Computed values

short-circuited CoSi₂/o-Hf₀.₅Zr₀.₅O₂/CoSi₂ heterostructure (polar Pca2_1 phase, Si-terminated electrodes, all layers (001)-oriented), 8 cation planes thick, ordered alloy, fluorite-type CoSi2 strained to fit the film, abrupt single-domain model, polarization counted from cubic fluorite, with 1/2 N added for each outermost cation at its top interface, polarized away from the top interface by PBEsol on r2SCAN+rVV10 geometries (remark: not checked against measurements; the electrode is strained by up to 5.1%) -> change in conduction band offset at the top electrode relative to the stoichiometric interface -0.29 eV
short-circuited Mo(110)/HfO₂(001)/Mo(110) capacitor with a polar Pca2_1 film, 8 cation planes, bcc Mo electrodes strained to the film, abrupt interfaces, single domain, P relative to cubic fluorite, top interface with 1/2 O removed and 1/2 N added per outermost cation, P pointing toward the top interface by PBEsol on r2SCAN+rVV10 geometries (remark: not checked against measurements) -> change in conduction band offset at the top electrode relative to the stoichiometric interface -0.77 eV
polar Pca2_1 Hf₀.₅Zr₀.₅O₂(001) slab between the Ti faces of two TiN(111) electrodes shorted together, 8 cation planes thick, ordered alloy, rock-salt TiN strained to fit the film, abrupt single-domain model, polarization counted from cubic fluorite, with Nb in place of all the outermost cations and 1/2 O added for each outermost cation at its top interface, polarized away from the top interface by TASK on r2SCAN+rVV10 geometries (remark: not checked against measurements; the film became distorted at an interface; the reference film became distorted at an interface) -> change in conduction band offset at the top electrode relative to the stoichiometric interface 0.78 eV